First-principles data

GaLiPbZn2 (space group I-4m2)
functional: HSE
theoretical band-gap energy: 0.00 eV

InGa5As6 (space group P3m1)
functional: r²SCAN
remark: without LO-TO splitting
ω_max(Γ): 278 1/cm

BaCuMg2 (space group R3m)
functional: GGA-PBEsol
density of states N(E) averaged over approximately E_F ± 0.2 eV: 0.662 states/eV per atom
mean Fermi velocity ⟨v_F⟩: 4.773 10⁵ m/s
G_VRH: 11.63 GPa
polycrystalline Young's modulus (Hill): 30.49 GPa
C11: 52.53 GPa
C12: 28.55 GPa

O5PbZnZr (space group P-1)
functional: HISS+SOC
theoretical smallest direct gap: 3.545 eV

Al5As3P2 (space group I-4m2), biaxially strained by -2% in the (110) plane
functional: r²SCAN+D3(BJ)-ATM
⟨ε_∞⟩: 7.819
isotropically averaged refractive index n(λ → ∞): 2.796

CdSe3TeZn3 (space group Cm), uniaxial strain ε = +1.5% along [001]
functional: HSE
volume per atom: 26.2 Å³/atom

AlNbV (space group Imma)
functional: r²SCAN
a-axis lattice constant: 4.909 Å
unit-cell parameter b: 5.156 Å
c: 7.378 Å
crystallographic density D_x: 6.077 g/cm³
mean nearest-neighbour (NN) spacing: 2.649 Å

LaTi2GaC (space group P4/mmm)
functional: GGA-PBEsol
bulk modulus B: 105 GPa